Calculated properties

| Formula | Case | Theory | Remark | Mean ICOHP per Br-Ge bond, added Br with 1 Ge neighbors [eV] | avg. Br-Ge bond order from ICOBI, added Br on 1 Ge |
|---|---|---|---|---|---|
| H-terminated Ge(111) (one H per top Ge atom) with 0.8 H per nm² replaced by Br | 1.25 nm² cell | r²SCAN+rVV10 | from a provisional projection | -5.27 | 0.86 |